First-principles data

## KNaSmTaO5 (1 0 0) [P4/nmm], 8.5 Å slab
r2SCAN meta-GGA results
remark: doubtful: the cells may differ in a second way, such as a distortion that only some of them made, so their differences needn't come from the stated change
electron affinity: 2.73 eV

## In5PAs4 [Imm2], (100) surface, 8.5 Å film
HSE03 results
electron affinity: 3.89 eV

## Cd2STe [R3m], (11-20) surface, 8.7 Å film
LAK results
electron affinity: 3.89 eV

## ZnSnAsSb [Cc], (010) surface, 4.3 Å film
r2SCAN meta-GGA results
electron affinity: 4.23 eV

## AlPSiS, neutral Si vacancy in a sheet, 48-atom cell
GAM results
remark: doubtful
electron affinity: 5.47 eV

## MgCd2Sn2Se5 (11-20) [R3m], 8.1 Å slab
r2SCAN meta-GGA results
electron affinity: 4.09 eV

## Sr2AlGeP (0 1 0) [P2_1/m], 16.9 Å slab
r2SCAN meta-GGA results
electron affinity: 2.89 eV

## PtSe2Br2, neutral vacancy on the Br sublattice (V_{Br}) in a sheet, cell size N_atoms = 20
HISS results
remark: doubtful
electron affinity: 5.82 eV

## CaPb2Te3 (0 1 0) [Immm], 6.4 Å slab
DFT-LDA results
electron affinity: 3.59 eV

## La2ZnRhO6 [P21/c], (010) surface, 11.3 Å film
HSE06 hybrid DFT results
remark: doubtful: this k-mesh is coarse for a metal
electron affinity: 4.73 eV

## potassium hexafluoroarsenate (0 1 0) [C2/m], 3.8 Å slab
r2SCAN+D4 results
electron affinity: 2.81 eV

## orthorhombic LaYO3 [Pnma], (001) surface, 8.8 Å film
HSE06 hybrid DFT results
electron affinity: 1.52 eV